Calculated properties

CH₃C(O)CHCHCHCH(ads) on Ru(0001) was studied in rev-vdW-DF2, where its shortest adsorbate-to-substrate C–Ru bond distance equals 2.06 angstrom, its shortest adsorbate-to-substrate H–Ru bond distance equals 1.96 angstrom, its shortest adsorbate-to-substrate O–Ru bond distance equals 2.08 angstrom, its largest C-C bond length inside the adsorbate equals 1.50 angstrom, its C–H bond length in the adsorbate equals 1.15 angstrom and its C–O bond length in the adsorbate equals 1.31 angstrom.